Q: What does r2SCAN shifted to the HSE06 gap give for rhombohedral Li3MnAmN3 (space group R-3)?
A: The calculated offset of the absorption onset above the band gap is 0.05 eV, the optical absorption edge at 10 μm⁻¹ (direct transitions only) is 0.64 eV, the 589 nm absorption coefficient due to k-conserving transitions is 24 per μm and the theoretical maximum power conversion efficiency of a 0.5 μm thick solar cell from direct absorption is 17.8 %.

Task: estimate the r2SCAN result for tetragonal Ti3Mo2Au (space group P4/mmm).
Answer: Im ε_inter at ħω = 3 eV 17 and Im ε_inter at ħω = 5 eV 12

Q: What does r2SCAN+rVV10 give for monoclinic KPbBeBr5 (space group C2/c)?
A: The calculated spin-orbit-corrected direct band-gap energy is 2.98 eV.

Task: estimate the r2SCAN+rVV10 shifted to the HSE06 gap result for tetragonal Ca4BiSbS (space group I4mm).
Answer: calculated offset of the absorption onset above the band gap 0.36 eV, optical absorption edge at 10 μm⁻¹ (direct transitions only) 2.01 eV, 589 nm absorption coefficient due to k-conserving transitions 13 per μm and theoretical maximum power conversion efficiency of a 0.5 μm thick solar cell from direct absorption 21.4 %

Q: What does r2SCAN+rVV10 give for triclinic C19H11NO2RuS (space group P-1)?
A: The hole effective mass at 8 degrees from the crystallographic c direction is 5.8 mₑ and the hole effective mass at 8° from the normal to the ac plane is 21 mₑ.

Task: estimate the r2SCAN with spin–orbit coupling result for tetragonal Na2Mn2OSe2 (space group I4/mmm).
Answer: magnetocrystalline anisotropy energy per unit volume 0.19 MJ/m³ and magnetocrystalline energy 0.076 meV per magnetic atom

Q: What does r2SCAN give for RhPt6Sb (space group P4/mmm)?
A: The Sb 5p electron count per atom (filled states) is 3.1 and the band center ε_5p − EF of occupied Sb states is -5.83 eV.

Task: estimate the HSE06 result for tetragonal YSnS (space group P4/nmm).
Answer: calculated bandgap energy 0.0 eV

Task: estimate the r2SCAN result for orthorhombic Sc4SbS2 (space group Cmcm).
Answer: elastic constant C44 42.6 GPa, elastic constant C55 51.8 GPa and elastic constant C66 75.3 GPa

Q: What does r2SCAN give for cubic Fe2Rh6B (space group Fm-3m) (remark: metallic, and in good metals electrons carry most of the heat)?
A: The bulk-to-shear modulus ratio is 2.34, the P-wave velocity VP is 5.98 km s⁻¹, the shear wave velocity is 3.12 km s⁻¹, the average sound velocity is 3.49 km s⁻¹, the Debye characteristic temperature is 441 K and the amorphous limit of the lattice thermal conductivity is 1.2 W/(m·K).

Q: What does r2SCAN give for orthorhombic Ti6WSn (space group Amm2)?
A: The bulk elastic modulus is 127 GPa.

Task: estimate the r2SCAN+rVV10 result for In2SnI8 (space group C2/m).
Answer: mean Bader effective charge QB of In 1.14 e, mean Bader effective charge QB of Sn 0.98 e and mean Bader effective charge QB of I -0.41 e